First-principles data

## rhombohedral KLa12Sn2MoO24 in R-3
r2SCAN results
density: 5.87 g/cm³
energy above competing phases: 74 meV/atom
cohesive energy: 6.42 eV/atom